{"compound": "Ru3 Ti4 W1", "space_group": "P4/mmm", "method": "PET-MAD-S 1.6 (machine-learned potential)", "volume [Å³ per atom]": 15}
{"compound": "TiVB2", "space_group": "C2/m", "system": "2 + 2 superlattice", "method": "PET-OMAD-S (machine-learned potential)", "volume [Å³ per atom]": 10}